- KGeF2Cl (space group P2_1/m, monoclinic), (010) face, thickness t = 8.8 Å: r²SCAN+D3(BJ) surface formation energy 0.24 J m-2
- CoCr3Te8 (space group C2/m, monoclinic), isolated sheet, 1-layer slab: r²SCAN+rVV10 formation energy from the elements -0.17 eV atom⁻¹